DFT results

Au3RuLa4 (Pmm2) | PBEsol | formation energy from the elements: -0.63 eV per atom
CTe2 (P42/mnm) | PBEsol+D3 | volume: 32.3 Å3/atom
Pt3NbS8 (C2/m) | r2SCAN+rVV10 | calculated energy band gap: 0.00 eV
Zn3Cu2Ni3 (Immm), +1.5% biaxial strain in the (001) plane | r2SCAN | density of states within about 0.2 eV of the Fermi energy: 0.363 states/eV per atom | strain energy: 5.290 meV/atom | avg. in-plane stress (+ = tension): 4.678 GPa
InGa3N2As2 (R3m), at 8 GPa | r2SCAN (remark: doubtful: the cell's symmetry or starting geometry may have kept it from a lower structure) | volume: 16.6 Å3/atom
TiAlCu3 (R3m), R3m order with 50% unlike pairs | BEEF-vdW (remark: doubtful: it includes the strain energy of another functional's geometry) | formation energy from the elements: -0.11 eV per atom
RhNiCsCl6 (P-31m), +1.5% shear strain between [11-20] and [1-100] | PBEsol | average nearest-neighbor distance: 2.430 Å | minimum first-shell coordination distance d_min of Ni: 2.320 Å | first-shell Ni bond distance (max.): 2.344 Å
NiMnSrGe2 (F222), I-4m2 order | HSE06 | calculated energy band gap: 0.00 eV